DFT results

r2SCAN+rVV10 with HSE06 band edges predicts that the single-layer α-In₂Se₃ (tetrahedral indium down)/tantalum(110) interface (remark: the sheet didn't stay whole; this method failed a lab check: a barrier's change between two contacts, against spectra) has an electron barrier height of 0.54 eV and a hole barrier height of 0.997 eV. HSE06 with spin–orbit coupling gives the Al₀.₃₇₅Ga₀.₆₂₅As₀.₈₁₂₅P₀.₁₈₇₅/Al₀.₅₆₂₅Ga₀.₄₃₇₅As₀.₆₈₇₅P₀.₃₁₂₅ heterojunction on a (001) GaAs substrate a CBO (second layer − the first layer) of -0.146 eV, a VBO (first layer − the second layer) of 0.152 eV, a calculated E_g(first layer) of 1.884 eV and a calculated E_g(second layer) of 1.890 eV. r2SCAN with HSE06 band edges gives platinum silicide deposited on silicon(110), with segregated Te (remark: this method failed its lab check) an electron barrier height of 0.25 eV and a hole barrier height of 0.87 eV. r2SCAN+rVV10 predicts that Pnma SrY2O4(100) on P-3m1 Pd3P2S8(0001) has a work of separation per unit area of 0.20 J m⁻², a smallest cross-interface atomic separation of 2.55 Å and an interfacial dipole energy of -0.74 eV.